Simulation summary

V_O defect in the interface region of a-HfO<sub>2</sub> on a-SiO<sub>2</sub>, interface model 2, 1.8 Å into the amorphous HfO2 from interface 1, total charge 0, reaction: among the atoms of the O vacancy + H2, a step that breaks Hf-O, Hf-O, Hf-H, Hf-H, Hf-O and Hf-O and forms Hf-H, Hf-H, Hf-O and Hf-H by HSE06 + transition-state theory with a kT/h prefactor (remark: one path at one site in one model; a more direct path may be much lower; not checked against measurements) → common logarithm of the forward rate coefficient in s⁻¹, with zero-point correction, at 125 °C 7.0, common logarithm of the forward rate coefficient in s⁻¹, with zero-point correction, at 400 °C 9.7, common logarithm of the zero-point-corrected back-reaction rate in s⁻¹ at 125 °C -3.4, common logarithm of the zero-point-corrected back-reaction rate in s⁻¹ at 400 °C 3.5